Calculated properties

NH2NH adsorbed on Mo(110) precovered with 1.1 PhMe per nm² (surface cell area 1.75 nm²) was studied in rev-vdW-DF2 (remark: this method missed its lab check on clean surfaces; the clean surface's cell may differ in width), where its ΔΔE_ads vs. clean surface (positive = weaker binding) equals 0.13 eV.